Computed values

Crystal	Symmetry	System	Theory	Remark	Effective mass of electrons [m0]	experiment
ordered Si<sub>0.5</sub>Ge<sub>2.5</sub>N<sub>4</sub>	Pm	-	DFT-PBEsol	-	0.29	-
ordered W<sub>0.25</sub>Mo<sub>0.75</sub>SSe	P3m1	-2% (0001) biaxial strain	r²SCAN+D3(BJ)	-	0.58	-
Si<sub>6</sub>Ge<sub>5</sub>Sn	P3m1	-	revPBE	doubtful: the gap is so narrow that the bands may be inverted	0.29	-
CdSn2Zn3O6	Pmm2	-	PBE+D3(BJ)	-	1.58	-
MoO<sub>2</sub>Br<sub>2</sub>	Cc	+3% [001]/[010] shear strain	DFT (LDA)	-	0.59	-
Na<sub>2</sub>Be<sub>3</sub>S<sub>4</sub>	P-6m2	+1.2% (0001) biaxial strain	rSCAN	-	0.55	-
monoclinic InSe	C2/m	-	TASK	doubtful	0.24	InSe (phase not stated): electron mass = 0.143 m_e
ordered PbS<sub>0.2</sub>Se<sub>0.8</sub>	Immm	uniaxial [001] strain of +3.6%, laterally clamped	DFT-PBE	-	0.15	-